First-principles data

With r²SCAN+D3(BJ), we obtain for γ-Si3N4 (+3.6% shear deformation between [001] and [110]) a static k value of 11.9. When unstrained Si3N4 (amorphous) is measured, the static permittivity is 7.5.
Calculations on Bi2Sb2S3Te3 [R-3m] (+2.25% shear deformation between [1-100] and [0001]) with r²SCAN+D3(BJ) yield a calculated bandgap energy of 0.00 eV.
With PET-OMAD-S (machine-learned potential), we obtain for In2AlGaN4 [Pc] a volume per atom of 13.0 Å^3/atom.
With PBEsol, we obtain for Mn3FeAl4 [P4/mmm] (+3% biaxial strain in the (110) plane, other dimensions held) (remark: doubtful) a spin polarization near the Fermi level of -27.71 % and a strain-induced change in total energy of 22.41 meV/atom.
With optPBE-vdW, we obtain for PdNiMg2 [Fm-3m] (same cell size and shape as Mg2NiCu) a net magnetic moment μ of 0.00 Bohr magnetons per atom.
With r2SCAN, we obtain for In2Au2MgCa [P-3m1] (remark: without LO-TO splitting) an ω_max(Γ) of 210 cm^-1.
With SCAN, we obtain for Al2CaTe4 [I422] (remark: doubtful: it includes the strain energy of another functional's geometry) a formation energy from the elements of -0.86 eV per atom.
With evGW0@r²SCAN, we obtain for Pt2NaS3 [R-3m] (same cell size and shape as NaPt2Se3) a calculated minimum direct band gap of 2.079 eV.